[vdW-DF-C09] LaYScAlO6 (R3, no. 146) (remark: doubtful: the cell and its end members may not have kept one structure): energy of mixing ΔE_mix (reference states: La2ScAlO6 and Y2ScAlO6, both in space group R-3) = 9.524 meV atom⁻¹